[LAK on r2SCAN geometries] amorphous Ga2O3, Ga atom (bonded to 4 O at 1.82 to 1.87 Å) (the higher in coupling of 2 such), defect-free, melt-quenched sample 5 (remark: such values missed their lab check; a learned potential made the glass): quadrupole coupling C_Q of ⁷¹Ga = 26.0 MHz